DFT results

Formula & System & Functional & Remark & Initial-state chemical shift of the O 1s binding energy from its mean in the defect-free film [eV] & Initial-state ΔBE(O 1s) vs. the same atom without the defect [eV] \\
\hline
amorphous In-Zn-O with In:Zn = 1:2 & O atom (bonded to 2 In and 2 Zn; 3.68 Å from the defect) at interstitial H (charge -1; as a hydroxyl; nearest metals Zn at 2.2 Å, Zn at 2.4 Å, Zn at 2.5 Å, Zn at 2.5 Å and Zn at 2.6 Å) & r²SCAN & not checked against measurements; a learned potential made the glass; it may ionize in a larger cell; metals trap two of the electrons, and in HSE06 such forms are almost never as stable as charge +1; includes a lasting rearrangement of the glass; without the cell's charged background, about 0.2 eV higher per unit of positive charge; with the core hole its sign may differ & 0.35 & -0.15 \\
amorphous In-Ga-O with In:Ga = 1:5 & O atom (bonded to 1 In and 2 Ga; 3.03 Å from the defect) at interstitial H (charge +1; as a hydroxyl; nearest metals Ga at 2.5 Å, Ga at 2.6 Å, In at 2.8 Å, Ga at 2.8 Å and In at 2.9 Å) & r²SCAN & not checked against measurements; a learned potential made the glass; without the cell's charged background, about 0.2 eV higher per unit of positive charge; with the core hole its sign may differ & 0.29 & 0.16 \\
amorphous In-Ga-Zn oxide (In:Ga:Zn = 3:2:1) & O atom (bonded to 3 In and 1 Ga; 2.84 Å from the defect) at an O vacancy holding two H (charge 0; as two H on metals; the missing O was bonded to 3 In and 1 Ga; nearest metals In at 2.1 Å, Ga at 2.2 Å, In at 2.4 Å, In at 2.4 Å and Ga at 3.7 Å) & r²SCAN & not checked against measurements; a learned potential made the glass; with the core hole its sign may differ & 0.17 & 0.12 \\
amorphous In-Zn-O with In:Zn = 5:1 & O atom (bonded to 4 In; 3.95 Å from the defect) at an O vacancy (charge +2; the missing O was bonded to 4 In; nearest metals In at 2.4 Å, In at 2.4 Å, In at 2.6 Å, In at 2.7 Å and In at 3.6 Å) & r²SCAN & not checked against measurements; a learned potential made the glass; without the cell's charged background, about 0.2 eV higher per unit of positive charge; with the core hole its sign may differ & -0.01 & -0.08 \\
amorphous In-Ga-Zn-O (In:Ga:Zn = 5:1:6) & O atom (bonded to 2 In and 1 Ga; 2.84 Å from the defect) at an O vacancy holding one H (charge +1; as H on metal; the missing O was bonded to 2 In and 2 Zn; nearest metals Zn at 2.0 Å, In at 2.1 Å, In at 2.1 Å, Ga at 3.7 Å and Ga at 3.7 Å) & r²SCAN & not checked against measurements; a learned potential made the glass; includes a lasting rearrangement of the glass; without the cell's charged background, about 0.2 eV higher per unit of positive charge; with the core hole its sign may differ & 0.48 & 0.19 \\
amorphous In-Ga-O with In:Ga = 1:2 & O atom (bonded to 2 In and 1 Ga; 3.13 Å from the defect) at an O vacancy (charge 0; the missing O was bonded to 3 In and 1 Ga; nearest metals Ga at 1.8 Å, In at 2.0 Å, In at 2.0 Å, In at 2.8 Å and In at 3.6 Å) & r²SCAN & not checked against measurements; a learned potential made the glass; with the core hole its sign may differ & -0.11 & 0.02 \\
amorphous Ga-Zn-O with Ga:Zn = 1:1 & O atom (of a hydroxyl; neighbours Ga at 2.02 Å (which has 6 O), Zn at 2.11 Å (3 O), Zn at 2.12 Å (4 O); H at 0.983 Å; 0.98 Å from the defect) at interstitial H (charge -1; as a hydroxyl; nearest metals Zn at 2.2 Å, Zn at 2.3 Å, Ga at 2.4 Å, Ga at 2.5 Å and Zn at 2.6 Å) & r²SCAN & not checked against measurements; a learned potential made the glass; metals trap two of the electrons; includes a lasting rearrangement of the glass; without the cell's charged background, about 0.2 eV higher per unit of positive charge; with the core hole its sign may differ & 0.66 & 1.50 \\
amorphous In-Ga-Zn-O (In:Ga:Zn = 2:3:1) & O atom (bonded to 1 In, 1 Ga and 1 Zn; 2.92 Å from the defect) at an O vacancy holding one H (charge -1; as H on metal; the missing O was bonded to 2 In, 1 Ga and 1 Zn; nearest metals In at 2.1 Å, Zn at 2.1 Å, Ga at 2.3 Å, In at 2.9 Å and Ga at 3.4 Å) & r²SCAN & not checked against measurements; a learned potential made the glass; it may ionize in a larger cell; metals trap two of the electrons, and in HSE06 such forms are almost never as stable as charge +1; without the cell's charged background, about 0.2 eV higher per unit of positive charge; with the core hole its sign may differ & -0.80 & 0.19 \\
amorphous In-Ga-Zn-O (In:Ga:Zn = 1:2:1) & O atom (bonded to 1 In, 1 Ga and 1 Zn; 2.83 Å from the defect) at an O vacancy holding two H (charge 0; as two H on metals; the missing O was bonded to 1 In, 1 Ga and 1 Zn; nearest metals Zn at 1.8 Å, Ga at 2.1 Å, In at 2.6 Å, Ga at 3.1 Å and Ga at 3.2 Å) & r²SCAN & not checked against measurements; a learned potential made the glass; with the core hole its sign may differ & 0.05 & -0.20 \\
amorphous In-Ga-O with In:Ga = 1:1 & O atom (bonded to 3 Ga; 3.81 Å from the defect) at an O vacancy holding two H (charge 0; as two H on metals; the missing O was bonded to 2 In and 2 Ga; nearest metals Ga at 2.2 Å, Ga at 2.2 Å, In at 2.3 Å, In at 2.8 Å and In at 3.4 Å) & r²SCAN & not checked against measurements; a learned potential made the glass; with the core hole its sign may differ & 0.22 & 0.18 \\
amorphous In-Zn oxide (In:Zn = 2:1) & O atom (bonded to 2 In and 1 Zn; to 3 In and 1 Zn without the defect; 3.92 Å from the defect) at interstitial H (charge +1; as a hydroxyl; nearest metals Zn at 2.3 Å, Zn at 2.4 Å, In at 2.7 Å, Zn at 2.9 Å and In at 2.9 Å) & r²SCAN & not checked against measurements; a learned potential made the glass; without the cell's charged background, about 0.2 eV higher per unit of positive charge; with the core hole its sign may differ & 0.31 & 0.01 \\
amorphous In-Ga-Zn-O (In:Ga:Zn = 1:4:1) & O atom (bonded to 2 Ga and 1 Zn; 3.11 Å from the defect) at interstitial H (charge -1; as a hydroxyl; nearest metals Ga at 2.4 Å, Ga at 2.7 Å, In at 2.8 Å, In at 3.0 Å and Ga at 3.1 Å) & r²SCAN & not checked against measurements; a learned potential made the glass; metals trap two of the electrons, and in HSE06 such forms are almost never as stable as charge +1; without the cell's charged background, about 0.2 eV higher per unit of positive charge; with the core hole its sign may differ & 0.26 & -0.07 \\